Computed values

| Crystal | Case | Method | Remark | Result |
|---|---|---|---|---|
| gas-phase dissociative ionization e⁻ + ScCl2(NEt2) → ScCl2⁺ + NEt2 + 2 e⁻ | - | CCSD(T)//ωB97X-D3(BJ) | not checked against measurements | thermochemical onset at 0 K 11.31 eV |
| amorphous In-Ga-Zn oxide (In:Ga:Zn = 1:1:4) | O atom (bonded to 1 In, 1 Ga and 2 Zn; 3.21 Å from the defect) at interstitial H (charge -1; as a hydroxyl; nearest metals Zn at 2.5 Å, Zn at 2.5 Å, In at 2.7 Å, Zn at 2.7 Å and Zn at 2.8 Å) | r2SCAN | such values missed their lab check; a learned potential made the glass; metals trap two of the electrons, and in HSE06 such forms are almost never as stable as charge +1; includes a lasting rearrangement of the glass; the sign means little, as η is near 1 | oxygen-17 quadrupolar coupling C_Q 2.20 MHz; quadrupolar asymmetry 0.95 |
| elementary step acac* + HCOOH* -> Hacac* + HCOO* on the Pt(111) surface | Hacac: acetylacetone (enol), acac: acetylacetonate | harmonic transition-state theory on rev-vdW-DF2 | this method missed its lab check on barriers | 200 °C forward rate constant per site at unit coverages, log10(k/s⁻¹) 12.5; 300 °C forward rate constant per site at unit coverages, log10(k/s⁻¹) 12.5; 400 °C forward rate constant per site at unit coverages, log10(k/s⁻¹) 12.4; log10 of the reverse reaction rate per site in s⁻¹ at unit coverages and 300 °C 10.3 |
| interstitial O near the interfaces of Hf0.5Zr0.5O2 on an interfacial SiO2 layer on Si(001) | 0.3 Å into the amorphous Hf0.5Zr0.5O2 from interface 2, the first interface of SiO2 with Hf0.5Zr0.5O2, bonded to 1 Hf + 1 O + 1 Zr at charge 0, bonded to 1 Si + 1 Zr at charge -2 | r2SCAN | one site in one model; one charge is only metastable; the defect moves or rebonds away from this site; the same calculation in HSE06 missed its lab check | thermodynamic transition level ε(0/-2) relative to the Si valence band maximum -1.27 eV |